At the DD-PBE0 on HSE06 geometries level, substitutional Li in diamond (C) (charge -1, spin 1, about Cs symmetry, nucleus: Li with 6 C at 1.68 to 2.45 Å, part of the defect, 1.81 Å from the atom with the most spin) shows an a_iso(⁷Li) of 1.18 MHz, a ⁷Li dipolar hyperfine coupling T (A∥ = a_iso + 2T) of -3.04 MHz, a nuclear quadrupole coupling constant of lithium-7 of 0.63 MHz and an atomic spin population (Voronoi partitioning) of 0.193 electrons.
According to HSE06, the Li–S complex (Li(Al)–S(N)) in AlN (charge +1, spin 1, about Cs symmetry, nucleus: Li with 4 N at 1.87 to 2.34 Å, 1 S at 2.27 Å and 1 Al at 2.55 Å, part of the defect, 2.1 Å from the atom with the most spin) has an a_iso(⁷Li) of 10.1 MHz, a ⁷Li dipolar hyperfine coupling T (A∥ = a_iso + 2T) of 2.04 MHz, a nuclear quadrupole coupling constant of lithium-7 of 0.31 MHz, a η of 0.06, an atomic spin population (Voronoi partitioning) of 0.063 electrons and a Ns↑ − Ns↓ in the atom's PAW sphere of 0.002 electrons.
At the r2SCAN on HSE06 geometries level, the Ba–Li complex (Ba(Hf)–Li(i)) in monoclinic HfO2 (charge 0, spin 1/2, about C1 symmetry, nucleus: Li with 4 O at 1.82 to 1.96 Å and 3 Hf at 2.63 to 2.72 Å, part of the defect, 2.88 Å from the atom with the most spin) (remark: this charge is never the stable one) shows an a_iso(⁷Li) of -1.70 MHz, a ⁷Li dipolar hyperfine coupling T (A∥ = a_iso + 2T) of 1.56 MHz, a nuclear quadrupole coupling constant of lithium-7 of -0.26 MHz and an atomic spin population (Voronoi partitioning) of -0.003 electrons.